Calculated properties

atomic N adsorbed on Rh(211) precovered with 9.4 NH per nm², 1.07 nm² cell
functional: optB88-vdW//rev-vdW-DF2
remark: the same calculation in rev-vdW-DF2 missed its lab check on clean surfaces; the layer rearranges into a higher form than its reference, and a lower one may exist
formation energy (against NH3(g) and H2(g)): 1.68 eV
change in adsorption energy from the clean surface (positive if weaker): 1.49 eV